Computed values

NbVRh₂Pt₂Zn₂ [C222]
functional: AM05
volume: 14.1 Å³ per atom